DFT results

We ran rev-vdW-DF2 on one Ni atom filling a single Co vacancy 4.1 Å beneath the Al/Co-terminated (110) facet of CoAl and found that its height h of Ni above the top atoms of the bare surface is -4.13 Å, its Ni displacement from the ideal lattice site is 0.01 Å, its distance between Ni and the closest Al atom is 2.47 Å, its distance between Ni and the closest Co atom is 2.82 Å, its partial charge on Ni from Bader analysis is -1.58 e and its max. host atom displacement is 0.03 Å.

We ran rev-vdW-DF2 on Ni in place of one Al atom 2.2 Å below the Al/Rh-terminated RhAl(110) surface and found that its height h of Ni above the top atoms of the bare surface is -2.21 Å, its Ni displacement from the ideal lattice site is 0.03 Å, its distance between Ni and the closest Rh atom is 2.52 Å, its distance between Ni and the closest Al atom is 2.94 Å, its partial charge on Ni from Bader analysis is 0.08 e and its max. host atom displacement is 0.09 Å.

When one Ni atom filling a single Si vacancy 0.6 Å beneath the Co/Si-terminated (100) facet of CoSi is calculated with rev-vdW-DF2, the height h of Ni above the top atoms of the bare surface is -0.74 Å, the Ni displacement from the ideal lattice site is 0.10 Å, the distance between Ni and the closest Co atom is 2.36 Å, the distance between Ni and the closest Si atom is 2.54 Å, the partial charge on Ni from Bader analysis is -0.06 e and the max. host atom displacement is 0.12 Å.

We ran rev-vdW-DF2 on substitutional Ni at the Ru site 0.2 Å below the Ru/Si-terminated (110) surface of CsCl-type RuSi and found that its height h of Ni above the top atoms of the bare surface is -0.25 Å, its Ni displacement from the ideal lattice site is 0.08 Å, its distance between Ni and the closest Si atom is 2.39 Å, its distance between Ni and the closest Ru atom is 2.80 Å, its partial charge on Ni from Bader analysis is -0.23 e and its max. host atom displacement is 0.05 Å.

We ran rev-vdW-DF2 on Ni in place of one W atom 3.1 Å below the W(100) surface and found that its height h of Ni above the top atoms of the bare surface is -3.19 Å, its Ni displacement from the ideal lattice site is 0.13 Å, its distance between Ni and the closest W atom is 2.63 Å, its partial charge on Ni from Bader analysis is -0.30 e and its max. host atom displacement is 0.06 Å.

When the Ni_Cu defect 4.1 Å below the Cu(111) surface is calculated with rev-vdW-DF2, the height h of Ni above the top atoms of the bare surface is -4.15 Å, the Ni displacement from the ideal lattice site is 0.00 Å, the distance between Ni and the closest Cu atom is 2.54 Å, the partial charge on Ni from Bader analysis is -0.08 e and the max. host atom displacement is 0.02 Å.

We ran rev-vdW-DF2 on Ni in place of one Si atom 1.5 Å below the Si-terminated IrSi(011) surface (axes b < a < c) and found that its height h of Ni above the top atoms of the bare surface is -1.59 Å, its Ni displacement from the ideal lattice site is 0.21 Å, its distance between Ni and the closest Si atom is 2.40 Å, its distance between Ni and the closest Ir atom is 2.51 Å, its partial charge on Ni from Bader analysis is 0.10 e and its max. host atom displacement is 0.30 Å.

We ran rev-vdW-DF2 on a single Ni-on-Al antisite defect 2.1 Å under the NiAl(110) surface with Al/Ni termination and found that its height h of Ni above the top atoms of the bare surface is -2.19 Å, its Ni displacement from the ideal lattice site is 0.06 Å, its Ni–Ni separation to the closest nickel atom is 2.43 Å, its distance between Ni and the closest Al atom is 2.77 Å, its partial charge on Ni from Bader analysis is -0.19 e and its max. host atom displacement is 0.09 Å.